First-principles data

When Ti2W5 (space group C2/m) (+1.6% uniaxial strain along [010]) is calculated with r2SCAN meta-GGA, the mean atomic volume is 16.1 Å3/atom.

When Y4Po3Te (space group Pm-3m) is calculated with MS2, the DOS near E_F (about ±0.2 eV) is 0.590 states/eV per atom.

We ran r2SCAN meta-GGA on Cd4PbTe5 (space group R-3m) (at 4.5 GPa) and found that its ΔV/V is -7.175 %.

When Na4AlGa3O8 (space group P1) (on the lattice of Cu4AlGa3O8) is calculated with HSE06 hybrid DFT, the calculated VBM–CBM gap is 5.40 eV.